Simulation summary

## Ga3AlP4 (P-43m), Y at the Ga position, an ordered alloy
HSE06 results
Y–P nearest-neighbour bond length for charge 0: 2.63 Å
off-center displacement of Y (charge state 0): 0.04 Å